First-principles data

[DFT-r2SCAN] Nb3VS6 (P6322), (0001) surface, ending in half a plane of V over 3 S: tensile surface stress τ averaged over in-plane directions = -0.1 N/m
[r²SCAN+rVV10] moncheite (platinum ditelluride), dilute-limit Sn incorporation (remark: it replaces Te; with a chemical potential of -0.48 eV for the replaced atom): enthalpy of solution from the pure element = -0.61 eV
[r²SCAN+U+rVV10] cesium nickel bromide (CsNiBr3) (P63/mmc), (10-10) surface plane, Cs-terminated, with Br beneath: out-of-plane displacement of outer cesium atoms (positive away from the slab centre) = -0.23 angstrom
[DFT-r2SCAN] BaSb2B4O12 (C2/c), neutral V_{B} defect, Wyckoff position 8f (0.12, 0.03, 0.89), in the B-rich limit: formation enthalpy = 9.13 eV
[r²SCAN with HSE06 band edges] HgP2 (Pna21), Se on P's site, site 4a at 0.01 0.73 0.15: PL band width W(300 K) for hole capture by the -1 state = 0.39 eV
[DFT-r2SCAN] TiNiSi-type MnNiGe(100) slab, Mn-terminated, with Ni beneath: site-projected magnetic moment of the outermost Mn atoms = 3.62 μ_B
[r²SCAN+U] WOF3(100) slab (P212121), terminated by F (out of OF), with F, F, W, O (out of OF), OF, W, F, F, F, F, W, OF and OF beneath, from the bulk band edges: electron affinity (EA) = 6.87 eV
[DFT-r2SCAN] La6ZnGe2S14 (P3): convex hull distance ΔE_hull = 0.0 meV atom⁻¹, energy of cohesion = 5.10 eV per atom, mass density = 4.55 g/cm^3